Computed values

## NH3* → NH2* + H* on Ru(0001) precovered with 9.8 CO/nm², 1.02 nm² surface supercell
rev-vdW-DF2 results
remark: not checked against measurements
reaction energy at infinite separation of the adsorbed species: 0.50 eV

## hydroxylated anatase TiO2(001) with 4.7 terminal OH/nm², reaction O-Ti(NMe2)3* → O-TiH(NMe2)2* + MeN=CH2 (β-hydride elimination; following O-H* + Ti(NMe2)4 → O-Ti(NMe2)3* + HNMe2; the grafted Ti is bonded to one O of the surface), surface cell area 1.28 nm²
r2SCAN+rVV10 results
remark: not checked against measurements; the starting surface has a lower form
energy of reaction to the separated products: 2.67 eV
ΔE_rxn (separated products, best site found): 2.21 eV
energy change of reaction up to the adsorbed products: 1.75 eV
product desorption energy: 0.92 eV

## β-Si3N4(0001) with a mixed termination of 6.0 NH2 nm⁻² and 6.0 NH nm⁻², etch step (*N)2SiF2 + HCl(g) + H2O(g) → (*N)SiClF2 + *NH + H2O(g) (HCl breaking the Si-N back bond, with H2O as the proton's relay; once the site has reacted with 1 HF; the site also has a dative bond to *NH2), 1.50 nm² supercell
RPBE//r2SCAN+rVV10 results
remark: not checked against measurements; other bonds change too
reaction energy ΔE at the most favourable site found (isolated reactants to isolated products): -0.93 eV

## H-passivated InN(0001), except at the reaction site, reaction OH* + H* → H2O(g) (recombinative desorption) at two neighbouring top atoms (In-OH and In-H), fractional H surface coverage 0.75, slab supercell with 1.30 nm² surface area per side
r2SCAN+rVV10 results
remark: not checked against measurements; the surface rearranged as it relaxed
energy of reaction to the separated products: 1.45 eV

## glassy GeSe2, reaction Se-Se + HCl → Se-Cl + H-Se of one molecule with one Se-Se bond, at a representative 2.35 Å bond whose attacked Se binds 1 Se and 1 Ge and whose leaving Se binds 1 Se and 1 Ge at 96° to the bond
PBE0-D3(BJ) on r2SCAN+rVV10 geometries results
remark: the same calculation in r2SCAN+rVV10 missed its lab check on reaction energies; a learned potential made the glass; the attacked bond doesn't fully break
reaction energy ΔE referenced to the isolated molecule and the bare glass, negative if favorable: 0.44 eV

## the reaction AlH(CH3)2* → AlH(CH3)* + CH3* on Al/Cu-terminated θ-CuAl2(101)
r2SCAN+rVV10//rev-vdW-DF2 results
remark: this method puts whole depositions too far uphill
reaction energy at infinite separation of the adsorbed species: -0.07 eV

## α-quartz SiO2(10-10) at 7.6 vicinal silanol groups/nm², etch step (*O)2SiF2 + HF(g) + NH3(g) → (*O)SiF3 + *OH + NH3(g) (HF breaking the Si-O back bond, with NH3 as the proton's relay; once the site has reacted with 1 HF), 1.31 nm² supercell
HSE06-D3(BJ)//r2SCAN+rVV10 results
remark: not checked against measurements
relative energy of the separated products (separated reactants = 0): 0.00 eV
reaction energy ΔE at the most favourable site found (isolated reactants to isolated products): -0.48 eV
relative energy of the adsorbed product state (separated reactants = 0): -0.56 eV

## GaN(0001), with three Cl for every four top Ga atoms, ligand transfer Cl* + HCOOH → HCOO* + HCl, which hands HCOO to a top Ga atom (originally bonded to 3 N and 2 Cl), 1.05 nm² cell
ωB97M-V//r2SCAN+rVV10 results
remark: not checked against measurements; other bonds change too; the polar slab has an unscreened field; the product has a lower form
ΔE_r from isolated reactants to desorbed products: 0.43 eV

## otherwise clean Ge(001)-2×1 at ε∥ = −3.0%, reaction SiH2Cl* → SiH2* + Cl* (decomposition of an adsorbed fragment; the group's Cl moves to a surface Ge atom that is three or more bonds from its site, and its Si atom bonds to a surface Ge atom that is two bonds from its site) at the two atoms of one dimer (Ge-SiH2Cl and Ge-Cl), surface cell area 2.41 nm²
RPBE//r2SCAN+rVV10 results
remark: not checked against measurements; a state with two lone dangling bonds may have a lower, spin-polarized form; other bonds change too; the reference surface relaxed to a lower form
reaction energy: 0.82 eV

## decomposition of adsorbed SiBr3Cl to adsorbed SiBr3 and adsorbed Cl on silicon-terminated HfSi(210) (indexed with b < c < a)
optB88-vdW//rev-vdW-DF2 results
remark: not checked against measurements
reaction energy at infinite separation of the adsorbed species: -2.41 eV

## H loss from adsorbed HCOOH to give HCOO* and H* on Mo(321) after preadsorption of 2.4 C5H5 per nm², 1.67 nm² surface supercell
rev-vdW-DF2 results
remark: not checked against measurements; the layer has a lower arrangement that the search missed
reaction energy at infinite separation of the adsorbed species: -1.32 eV

## glassy In2O3, reaction In-O + NH3 → In-NH2 + H-O of one molecule with one In-O bond, one 2.21 Å bond, chosen for its low-lying saddle point, between the attacked In (bonded to 5 O) and the leaving O (bonded to 4 In, at 86°, 94° and 146° to the bond)
r2SCAN on r2SCAN+rVV10 geometries results
remark: the same calculation in r2SCAN+rVV10 missed its lab check on reaction energies; a learned potential made the glass; other bonds change too; the search is unsure in glasses with a metal; counted from a lower form of the glass
reaction energy ΔE referenced to the isolated molecule and the bare glass, negative if favorable: 0.88 eV